Computed values

crystal  case  functional  remark  core-level Zr 3d binding-energy shift (relative to the same atom without the defect) [eV]
a-ZrO2-coated a-Al2O3  Zr atom (bonded to 4 O at 1.96 to 2.12 Å; 2.0 Å from the defect's centre; 0.7 Å into the amorphous ZrO2 from the interface) at an O vacancy (charge 0; 1.1 Å into the amorphous Al2O3 from the interface) in a stack  r2SCAN ΔSCF on HSE06 geometries  atoms' shifts narrowly missed their lab check; one small model of the interface  -0.73